DFT results

vacuum-separated Hf0.5Zr0.5O2 (001) slab containing 6 cation layers and constructed from the monoclinic structure (space group P21/c), layer-ordered Hf/Zr, (2×1) surface cell, no adsorbates, 1 Mg on Hf sites with 1 O vacancy per 53 Å² cell, dopants one cation layer below the surface on the face with the lower pre-doping vacuum level | r²SCAN+rVV10 (remark: not checked against measurements) | solution energy (taking up rock-salt MgO and giving off monoclinic HfO2) 0.963 eV per Mg | change on doping in the vacuum-level step (face with the higher vacuum level before doping minus face with the lower vacuum level before doping) -0.48 eV